Calculated properties

HSE06 hybrid DFT gives RuCu3 (No. 139) a formation energy from the elements of 0.38 eV per atom.

PET-OMAD-S (machine-learned potential) predicts that CaTa2O6 (P-31m) (remark: without LO-TO splitting) has a top zone-centre optical mode of 731 cm^-1.